Calculated properties

When Mo3Ta4W2 [P-3m1] is calculated with r2SCAN meta-GGA, the unit-cell parameter a is 4.538 Å and the unit-cell edge length c is 8.372 Å.
When a Si-on-As substitution in KDP-type AsH6NO4 (site fraction 1/4) is calculated with r2SCAN meta-GGA, the unit-cell parameter a is 7.669 Å, the unit-cell edge length c is 7.807 Å, the ⟨dNN⟩ (dopant site, 4-fold coordination) is 1.632 Å and the change in average atomic volume is 2.389 %.
We ran HSE06 hybrid DFT on HMgRaSb [P3m1] and found that its unit-cell parameter a is 4.805 Å, its unit-cell edge length c is 5.415 Å, its crystallographic density Dx is 5.723 g/cc, its nearest-neighbor distance averaged over all atoms is 2.363 Å and its average distance between Sb and its 3 nearest neighbours is 2.824 Å.
When Au4BiIn2Sb [Amm2] is calculated with r2SCAN meta-GGA, the unit-cell parameter a is 16.79 Å, the lattice constant b is 3.966 Å, the unit-cell edge length c is 10.78 Å, the crystallographic density Dx is 12.48 g/cc, the nearest-neighbor distance averaged over all atoms is 2.835 Å and the average distance between Au and its 9 nearest neighbours is 2.989 Å.
When As substituting for Se (site 2 of 3) in BaSrGeSe4 [P21/m] (1 in 16) is calculated with HSE06 hybrid DFT, the unit-cell parameter a is 7.117 Å, the lattice constant b is 7.095 Å, the unit-cell edge length c is 8.871 Å, the mean distance between the dopant and the closest atom is 2.391 Å and the change in average atomic volume is 0.056 %.
We ran r2SCAN meta-GGA on La substituting for Ca in CaAgTaS4 [Cmcm] (1 in 4) and found that its unit-cell parameter a is 7.706 Å, its lattice constant b is 11.33 Å, its unit-cell edge length c is 8.191 Å, its ⟨dNN⟩ (dopant site, 6-fold coordination) is 2.879 Å and its change in average atomic volume is 1.157 %.
When Br substituting for S (site 1 of 2) in Sn4AsSeS2 [P2/m] (1 in 8) is calculated with r2SCAN meta-GGA (remark: doubtful: the cells may differ in a second way, such as a distortion that only some of them made, so their differences needn't come from the stated change), the unit-cell parameter a is 7.226 Å, the lattice constant b is 4.181 Å, the unit-cell edge length c is 7.235 Å and the change in average atomic volume is 3.560 %.
When Ta substituting for Nb in Sr3Nb4O12 [Im-3] (1 in 8) is calculated with r2SCAN meta-GGA, the unit-cell parameter a is 7.994 Å, the ⟨dNN⟩ (dopant site, 6-fold coordination) is 1.991 Å and the change in average atomic volume is -0.013 %.